Simulation summary

HSE06 on r2SCAN geometries predicts that an In atom (bonded to 6 O; to 5 O without the defect; 1.72 Å from the defect) at an O vacancy (charge +2; the missing O was bonded to 3 In and 1 Ga; nearest metals In at 1.7 Å, Ga at 2.5 Å, In at 2.5 Å, In at 2.6 Å and Zn at 3.0 Å) in low-density amorphous InGaZnO4 (5.53 g/cm³) (remark: such values missed their lab check, which had only other elements; a learned potential made the glass; includes a lasting rearrangement of the glass) has a quadrupole coupling C_Q of ¹¹⁵In of -237 MHz.